Calculated properties

HSE06 run on Au3Sb2, (0001) slab, ~8 Å thick (remark: doubtful: the k-mesh, or the interpolation on it, may be too coarse) finished: WF = 4.10 eV
WC run on La3P2S(11-20) surface (space group P-3m1, trigonal), 4.2-Å-thick slab finished: WF = 2.23 eV
WC run on BaMgAu2Zn, (100) film, about 9 Å thick finished: WF = 2.79 eV
HSE06 run on Sc4CNO2(100) surface (space group I4/mmm, tetragonal), 11.2-Å-thick slab (remark: doubtful) finished: WF = 2.04 eV